A (100) slab of B11 AuTi (#129) (film thickness 9.9 Å) was studied in DFT (LDA), where its density of states within about 0.2 eV of the Fermi level equals 0.950 states/eV per atom.